First-principles data

- subsurface interstitial N in stepped Ir(211), areal nitrogen concentration 1.4 nm⁻², lowest-energy configuration with the atom 2.15–4.3 Å below the surface: RPBE on rescaled rev-vdW-DF2 geometries (remark: the same calculation in rev-vdW-DF2 missed its lab check on pure metals) formation energy of absorbed N from gas-phase NH3 with 3/2 H2(g) as by-product (negative means exothermic) 3.87 eV, energy relative to adsorbed N 3.39 eV
- O interstitial in amorphous InGaZnO4 (cooling rate 3 K/ps), at a site where it rests at charge 0 as a peroxide ion, with O bonded to Zn at 2.08 Å, Ga at 2.20 Å, Zn at 2.21 Å, and O bonded to Ga at 1.93 Å, In at 2.20 Å: HSE06 (remark: a learned potential made the glass; not checked against measurements, and a related check on crystals missed; one site in one model) transition level (0/−2) above E_v 1.78 eV
- corundum (Al2O3), C-for-O substitution, charge state +4, off-site C (interstitial–vacancy-like), free-carrier scattering neglected, defect concentration 1×10²⁰ cm⁻³: PBEsol (partly with r²SCAN force constants) + T-matrix and Boltzmann transport (remark: the same calculation in r2SCAN missed its lab check on dopants that give free carriers; the defect's scattering is probably a little low) avg. phonon-defect relaxation rate 1/τ_def (f = 2 THz) 3.6 ns⁻¹, avg. phonon-defect relaxation rate 1/τ_def (f = 3 THz) 26 ns⁻¹, avg. phonon-defect relaxation rate 1/τ_def (f = 4 THz) 150 ns⁻¹, avg. phonon-defect relaxation rate 1/τ_def (f = 6 THz) 340 ns⁻¹, avg. phonon-defect relaxation rate 1/τ_def (f = 8 THz) 310 ns⁻¹, avg. phonon-defect relaxation rate 1/τ_def (f = 12 THz) 290 ns⁻¹
- the reaction NO* → N* + O* on Ru(0001): rev-vdW-DF2 (remark: not checked against measurements) reaction energy with each species adsorbed separately -2.35 eV
- monoclinic HfO2 in #14, interstitial Li atom: HSE06 (remark: a lower state may be missing; the carriers may be the host's own; this method missed its lab check on levels) FWHM at 300 K of the luminescence from hole capture by a centre of charge 0 0.62 eV
- gas-phase PH2Cl fragmenting into PHCl and atomic hydrogen: B2GP-PLYP-D3(BJ)//ωB97X-D3(BJ) (remark: not checked against measurements) BDE(0 K) 3.16 eV
- substrate-free ZrO2 film 5 cation layers thick, cut parallel to the (101) plane of the tetragonal P42/nmc crystal, Miller indices referred to a 3.6 × 3.6 × 5.2 Å cell, under +3% biaxial strain, clean surfaces: r²SCAN+rVV10 (remark: not checked against measurements; it may have no barrier to the lower form; only metastable) surface formation energy (mean of both faces, relative to the equally strained crystal) 1.59 J/m^2, energy above the unstrained bulk P21/c phase 579.2 meV per cation, relative energy (vs. this slab's lowest-energy structure found) 12 meV per cation, absolute difference in E_vac between the top and bottom surfaces 0.00 eV
- 2×1-reconstructed Si(100) slab with both atoms of every dimer singly H-terminated, C atom (in C3CoNO4; bonded to O and Co; one of 3 alike) of reacted Co(CO)3(NO) (inserted into a surface Si-Si bond), adsorbate coverage of 0.85 per nm²: HSE06 ΔSCF on r²SCAN+rVV10 geometries (remark: its lab check passed, but had no case like this; other products may be lower; less sure, as electrons probably drifted into a level that the hole pulls down) C 1s core-level binding energy (CLBE, from the surface's pre-adsorption vacuum level, aligned to one measured peak) 292.22 eV
- gas-phase reaction MoO2F2 + SiH4 → MoO2HF + SiH3F: CCSD(T)//PBE0-D3(BJ) (remark: not checked against measurements) single-step enthalpy of the transition state relative to separated reactants at 298 K 60.4 kJ/mol
- clean Mo(110), reaction Hthd → thd* + H* (by O-H scission; Hthd = 2,2,6,6-tetramethyl-3,5-heptanedione (enol)), surface cell area 1.54 nm²: r²SCAN+rVV10 atoms-in-molecules (AIM) charge of the reacting Mo atom at the transition state 0.17 e, atoms-in-molecules (AIM) charge of the reacting O atom at the transition state -1.08 e, atoms-in-molecules (AIM) charge of the reacting H atom at the transition state 0.22 e
- the gas-phase abstraction Ir(MeCp)(chd) + CH3 → Ir(cyclo[CH2CHCHCHCHCH])(MeCp) + CH4, chd: 1,3-cyclohexadiene: transition-state theory with Eckart tunneling on r²SCAN-D4//ωB97X-D3(BJ) (remark: not checked against measurements) log10 of the high-pressure-limit rate constant (cm³ molecule⁻¹ s⁻¹) at 100 °C -15.9, log10 of the high-pressure-limit rate constant (cm³ molecule⁻¹ s⁻¹) at 200 °C -15.4, log10 of the high-pressure-limit rate constant (cm³ molecule⁻¹ s⁻¹) at 300 °C -15.1, log10 of the high-pressure-limit rate constant (cm³ molecule⁻¹ s⁻¹) at 400 °C -14.8
- amorphous SiO2 film surface with an areal OH density of 4.1/nm², bis(ethylcyclopentadienyl)ruthenium adsorbed on a full inhibitor layer of butanoic acid (bound by nPrCOOH + OH* → C4H7O2* + H2O; 3.4 per nm²), surface cell area 1.45 nm²: HSE06-D3(BJ)//r²SCAN+rVV10 (remark: not checked against measurements; one patch of a glass that a learned potential made; the slab has a lower form) molecular ΔE_ads (negative for binding) -0.90 eV